Computed values

Task: estimate the HSE06-D3(BJ)//r2SCAN+rVV10 result for the reaction O-AlMeCl* + H → O-AlCl* + CH4 (ligand's removal by a hydrogen atom; following O-H* + AlMe2Cl → O-AlMeCl* + CH4; the grafted Al is bonded to one O and one OH of the surface) on low-cristobalite SiO2(101) carrying 4.9 single (Q³) SiOH groups per 100 Å² (periodic cell with a 1.63 nm² cross section) (remark: not checked against measurements).
Answer: E(pre-reaction complex) − E(surface) − E(gas-phase reactant) -0.03 eV, reaction energy after byproduct desorption, relative to the separated reactants -0.84 eV, energy of the adsorbed products relative to the separated reactants, prior to desorption -1.01 eV and desorption energy of the gaseous byproduct 0.17 eV